Calculated properties

- Heusler Ru₂SiV, at a pressure of 7.5 GPa: r²SCAN-L (remark: not the ground state) N(E) within ~0.2 eV of EF 0.608 states/eV per atom, mean carrier speed at the Fermi energy 1.983 10⁵ m/s, spin polarization near EF 94.90 %, max. atomic spin moment ms 0.958 μ_B
- CSi₃ in #42: vdW-DF2 N(E) within ~0.2 eV of EF 0.049 states/eV per atom
- D022 Pd₃Ta in #139, +3.6% [100] uniaxial strain: v2-sregTM N(E) within ~0.2 eV of EF 0.378 states/eV per atom, mean carrier speed at the Fermi energy 5.140 10⁵ m/s
- Sc2ZrAlC in P4/mmm: MS1 N(E) within ~0.2 eV of EF 0.382 states/eV per atom
- AgAu₆Pd in #65: DFT (PBEsol) N(E) within ~0.2 eV of EF 0.321 states/eV per atom, Hill-averaged shear modulus GH 33.53 GPa, VRH-averaged elastic modulus E 94.48 GPa, VRH Poisson's ratio 0.409, longitudinal wave velocity of the polycrystalline aggregate 3.532 km s⁻¹, polycrystalline shear wave velocity 1.385 km s⁻¹
- N₂PSeTi₄ in #187: TPSS N(E) within ~0.2 eV of EF 0.386 states/eV per atom
- Cu₂InSb₂Sn in #160, in the Au₂InSnSb₂ lattice: DFT-LDA N(E) within ~0.2 eV of EF 0.535 states/eV per atom
- Ge₃PbSi₃Sn in #6, +1% equibiaxial strain in (001): r2SCAN meta-GGA N(E) within ~0.2 eV of EF 0.036 states/eV per atom, strain energy 2.239 meV atom⁻¹, avg. in-plane stress (+ = tension) 1.413 GPa